First-principles data

Crystal, Symmetry, Case, Method, Remark, Result, lab value
ordered Sn₀.₅Si₀.₂₅Ge₀.₂₅O₂, Immm, "neutral point defect Si_Sn, 24-atom cell, chemical potentials of the pure elements", MACE-MPA-0 (machine-learned potential), -, formation energy -1.93 eV, -
rock-salt silver monochloride, -, -, LDA, -, calculated band gap 0.60 eV, "band gap = 3.2 eV (rock-salt, 300 K, indirect)"
ordered NbS₁.₅Se₀.₅, P3m1, "point defect Br_Se, 1 of 4 replaced", PET-OMAD-S (machine-learned potential), doubtful: it includes the strain energy of another functional's geometry, substitution energy -0.53 eV, -
barium zinc fluoride, Cmc2₁, "(110) facet, slab thickness = 8.0 Å", PBEsol, -, electron affinity 1.65 eV, -